When NpPd$_{5}$Al$_{2}$ (space group I4/mmm) is calculated with PBEsol (remark: not the ground state), the density of states within about 0.4 eV of the Fermi energy is 1.067 states/eV per atom, the degree of spin polarisation around E$_{F}$ is 75.91 % and the maximum local spin moment is 3.307 μB. When a neutral Sn monovacancy (VSn) in PtCuZn$_{3}$Sn$_{2}$ (space group P6$_{3}$/mmc) (42 atoms per supercell, pure elements as reference) is calculated with PBEsol, the defect formation energy is 1.3 eV. When the (101) Ta$_{4}$CoP surface (space group P4/mcc) (film 5.7 angstroms in thickness) is calculated with HSE06, the density of states within about 0.2 eV of the Fermi energy is 0.510 states/eV per atom. When Na substituting for Ca in cubic antiperovskite Ca3GeO (space group Pm-3m) (1 in 24) is calculated with rSCAN (remark: doubtful: it includes the strain energy of another functional's geometry), the substitutional energy is 0.8 eV. When K$_{2}$FeNiCl$_{6}$ (space group C2) is calculated with M06-SX, the net magnetic moment μ is 0.6 μB/atom. We ran PBEsol+DMFT on TiFeP (space group Pnma) and found that its calculated electronic band gap is 0.0 eV. When Au replacing Pt (AuPt) in Ca$_{2}$RhPt$_{3}$ (space group R$\bar{3}$m) (site fraction 1/12) is calculated with r2SCAN+D3(BJ), the substitutional energy is 0.7 eV. When Sr2CaGa2P4 (space group P1) is calculated with HSE06, the ΔH$_{f}$ is -1.0 eV/atom. We ran WC on Sn$_{4}$Si$_{2}$Ge$_{5}$N (space group Amm2) (distant pair) and found that its density of states within about 0.4 eV of the Fermi energy is 0.178 states/eV per atom. We ran r2SCAN+rVV10 on BaMnS2O8 (space group R-3) and found that its maximum local spin moment is 4.463 μB. We ran TM on Fe replacing Co (FeCo) in ScCoAl$_{5}$ (space group P4/mmm) (site fraction 1/4) and found that its substitutional energy is 0.6 eV. When the (110) SrLaAuGe surface (space group F$\bar{4}$3m) (film 10.6 angstroms in thickness) is calculated with r2SCAN, the ⟨d$_{NN}$⟩ is 3.116 Å, the slab thickness between the outermost nuclei is 8.692 Å and the smallest interatomic separation is 3.018 Å. We ran BEEF-vdW on Bi replacing Pd (BiPd) in TaPd (space group P4/nmm) (site fraction 1/16) and found that its density of states within about 0.4 eV of the Fermi energy is 0.708 states/eV per atom. When Sb replacing Si (SbSi) in zircon (ZrSiO$_{4}$) (site fraction 1/6) is calculated with PBEsol (remark: doubtful), the substitutional energy is 8.0 eV. We ran r2SCAN on the (010) surface of CdZn3Se2Te2 (space group Cm) (10.5 Å film) and found that its E$_{surf}$ is 0.3 J/m2. When the (010) Y$_{3}$RhNi surface (space group P2$_{1}$/m) (film 3.9 angstroms in thickness) is calculated with PET-OMat-S (machine-learned potential), the E$_{surf}$ is 0.9 J/m2.